orthorhombic IrMo$_5$ (Cmmm) was studied in PET-OMat-S (machine-learned potential), where its lowest zone-center optical phonon frequency (negative if imaginary) equals 75.00 1/cm.
Rb2LiInBr2Cl4 (P-1) was studied in r2SCAN, where its lowest zone-center optical phonon frequency (negative if imaginary) equals 18.08 1/cm, its relative permittivity ε$_r$ (electronic contribution, averaged over directions) equals 2.791 and its orientationally averaged refractive index in the long-wavelength limit equals 1.671.
Within r2SCAN, orthorhombic ordered Ga$_{0.5}$Al$_{0.5}$As$_{0.75}$P$_{0.25}$ (Cmm2) is found to have an enthalpy of formation of -0.6 eV/atom.
monoclinic ordered Sn$_{0.75}$Ge$_{0.25}$O (Pm) was studied in rVV10, where its cell volume per atom equals 19 A^3/atom.
tetragonal NiCr (P4/mmm) was studied in SOGGA11, where its average DOS within approximately ±0.2 eV of the Fermi level equals 1.499 states/eV per atom and its average Fermi velocity equals 2.338 10⁵ m/s.
tetragonal Al$_3$Fe$_4$ (I4/mmm) (+4.5% [001] uniaxial strain, lateral dimensions fixed) was studied in PET-OMat-S (machine-learned potential), where its lowest zone-center optical phonon frequency (negative if imaginary) equals 109.0 1/cm.
La2Pd2ZnHgGa4 (C222) was studied in HSE06, where its enthalpy of formation equals -0.7 eV/atom.
La2Rh3Ge (R-3m) was studied in LAK (remark: doubtful: it includes the strain energy of another functional's geometry), where its enthalpy of formation equals -0.8 eV/atom.
In2GaAlP4 (Pm) (-3% uniaxial strain along [010], other dimensions held) was studied in PET-OMAD-S (machine-learned potential) (remark: without LO-TO splitting), where its maximum zone-center phonon frequency (no LO-TO splitting) equals 424 1/cm.
Within OFR2, rhombohedral CdPbNa$_2$Cl$_6$ (R3) (+1.5% [1-100] uniaxial strain) is found to have a calculated direct gap E$_g$,dir of 3.797 eV.
Within optB86b-vdW+U+SOC, tetragonal VGdO$_4$ (P4/nbm) (-1% [110] uniaxial strain) is found to have a total magnetic moment per atom of 1.2 Bohr magnetons per atom.
rhombohedral ordered AlP$_{0.125}$As$_{0.875}$ (R3m) was studied in PBEsol, where its direction-averaged hole mass m$_h$ (harmonic mean) equals 0.261 m₀, its G$_H$ equals 40.27 GPa, its Hill Young's modulus E$_H$ equals 102.2 GPa, its elastic modulus C$_{11}$ equals 135.4 GPa and its elastic modulus C$_{12}$ equals 47.35 GPa.
Within r2SCAN+rVV10, Lu2BrClI4 (Pm) (remark: doubtful) is found to have a direction-averaged hole mass m$_h$ (harmonic mean) of 0.603 m₀.
Within r2SCAN, tetragonal Al$_3$ZnBa (I-4m2) is found to have a lattice parameter along the a axis of 4.522 Å, a cell parameter along the c axis of 11.31 Å, a density of 4.072 g/cm³ and a mean distance to the closest neighbouring atom of 2.849 Å.
monoclinic P$_2$Se (P2$_1$/m) was studied in BEEF-vdW, where its calculated band gap E$_g$ equals 0.3 eV.
Within MACE-MPA-0 (machine-learned potential), rhombohedral FeBiO$_3$ (R3c) (remark: without LO-TO splitting) is found to have a maximum zone-center phonon frequency (no LO-TO splitting) of 557 1/cm. In the lab, it shows a highest zone-centre phonon of 598.84 cm⁻¹ (R3c, E mode, highest Raman-active mode).